r²SCAN+rVV10 predicts that the (0001) surface plane of Rb$_{3}$Nb$_{2}$Br$_{9}$ (P6$_{3}$/mmc) (terminated by Rb over 3 Br, from the bulk band edges) has an ionization potential of 4.50 eV.
HSE gives the (11-20) surface plane of Sr$_{3}$GaRhO$_{6}$ (R-3c) (terminated by 2 Sr over 2 O, from the bulk band edges) an ionization potential of 3.46 eV.
r²SCAN+rVV10 predicts that Ag2MgSiTe4(0 0 1) (I-42m) (terminated by a half-occupied layer of Ag over 2 Te, from the bulk band edges) has an ionization potential of 4.88 eV.
HSE predicts that the (10-1) surface plane of Sn$_{4}$Se$_{3}$S (Pm) (terminated by Sn over Se and S, from the bulk band edges) has an ionization potential of 5.03 eV.
HSE predicts that the (010) surface of BaCrF5 (P212121) (ending in half a plane of F over BaCrF, F, half a plane of F and F, from the bulk band edges) has an ionization potential of 8.26 eV.
r²SCAN predicts that the (100) surface plane of beta-silver gallate (terminated by O over Ga, AgO and AgGaO, from the bulk band edges) has an ionization potential of 6.29 eV.
r²SCAN+U predicts that the (110) surface plane of Fe(BF$_{4}$)F (C2/c) (terminated by F over BF, from the bulk band edges) has an ionization potential of 7.67 eV.
r²SCAN predicts that the (100) surface plane of calcium dioxide (Pna2$_{1}$) (terminated by O over Ca, from the bulk band edges) has an ionization potential of 4.50 eV.